At the rVV10 level, C<sub>7</sub>H<sub>5</sub>N<sub>3</sub>O<sub>6</sub> (P-1, #2) (remark: doubtful: the cell isn't fully relaxed) shows a hole mass (harmonic mean over directions) of 5.073 m_e.
According to PBEsol+DMFT, F<sub>6</sub>InPd (P-1, #2) (-1.2% uniaxial strain along [100]) has a calculated band gap of 1.31 eV.
According to HSE06, GeO<sub>8</sub>SiZr<sub>2</sub> (I-4m2, #119) has a calculated smallest direct gap of 6.793 eV.
According to LDA, hexagonal mercury monoxide (+2% uniaxial strain along [11-20]) has a mean electron mass of 1.94 electron masses.
According to PBEsol, Ca<sub>3</sub>CuRh (P2<sub>1</sub>/m, #11) has a density of states within about 0.2 eV of the Fermi level of 0.388 states/eV per atom.
At the r2SCAN+D3(BJ) level, C4O2Se4 (P21/c) shows a volume of 19.0 Å³ per atom.
According to r2SCAN, Fe<sub>7</sub>Pd<sub>3</sub> (C2/m, #12) (spins ferromagnetic) has an energy of formation of -0.01 eV per atom.
According to HSE06+D3(BJ), C<sub>16</sub>H<sub>6</sub>S<sub>6</sub> (C2/c, #15) (at 1.5 GPa) has a calculated band gap of 1.96 eV.
According to HSE06, Cr2N (I41/amd) has a density of states within about 0.2 eV of the Fermi level of 0.649 states/eV per atom.
At the r2SCAN level, ordered ZnGa<sub>0.5</sub>Al<sub>0.5</sub> (C2/m, #12) (+2.4% biaxial strain in the (001) plane) shows a volume of 15.7 Å³ per atom.
According to MACE-MPA-0 (machine-learned potential), MgPt<sub>3</sub> (I4/mmm, #139) has a lowest optical phonon at the zone centre (negative if imaginary) of 76.38 cm⁻¹.
According to r2SCAN+rVV10, CrRh<sub>5</sub>V<sub>2</sub> (Cm, #8) has a net moment of 0.39 μB per atom.